The (110) surface of GaAlN2 in P4/mmm (8.3 Å film) was studied in GGA-PBEsol, where its surface energy γ equals 1.24 J/m^2. Within GGA-PBE, a (0001)-oriented δ-Ni2Al3 surface (19.7 Å thick film) is found to have a surface energy γ of 1.68 J/m^2. a (0001)-oriented β-silicon nitride surface (7.3 Å thick film) was studied in PET-OMAD-S (machine-learned potential), where its surface energy γ equals 2.83 J/m^2. Experimentally, Si3N4 (phase not stated) has a mean surface energy of 1.8 J/m² (powder, clean, not oxidised). Within GGA-PBE, a (1 0 0)-oriented intermetallic Sc2Ni2Sn surface in P4/mbm (10.7 Å thick film) is found to have a surface energy γ of 1.38 J/m^2. Within LDA, a (10-10)-oriented NiAs-type chromium monotelluride surface (3.5 Å thick film) (remark: doubtful: it includes the strain energy of another functional's geometry) is found to have a surface energy γ of 0.65 J/m^2. a (0 0 1)-oriented rhenium ditelluride surface in Pa-3 (13.1 Å thick film) was studied in GGA-PBEsol, where its surface energy γ equals 0.68 J/m^2. Within GGA-PBE, a (0 1 0)-oriented intermetallic Hf2Ti7 surface in Amm2 (20.4 Å thick film) (remark: doubtful: it includes the strain energy of another functional's geometry) is found to have a surface energy γ of 2.09 J/m^2. The (110) surface of InN in F-43m (7.1 Å film) was studied in PBE+D4 (remark: doubtful: it includes the strain energy of another functional's geometry), where its surface energy γ equals 1.55 J/m^2. The (110) surface of zinc-blende AlAs in F-43m (6.1 Å film) was studied in PET-MAD-S 1.6+D3(BJ) (machine-learned potential), where its surface energy γ equals 1.03 J/m^2. a (0 1 0)-oriented LaCN2Cl surface in P21/m (6.0 Å thick film) was studied in SevenNet-0 (machine-learned potential), where its surface energy γ equals 0.46 J/m^2. a (11-20)-oriented Nb2CN surface in P3m1 (9.8 Å thick film) was studied in GGA-PBEsol, where its surface energy γ equals 1.71 J/m^2. Within SevenNet-l3i5 (machine-learned potential), a (1 0 0)-oriented GeSc2SeTe3 surface in Imm2 (8.7 Å thick film) is found to have a surface energy γ of 0.19 J/m^2.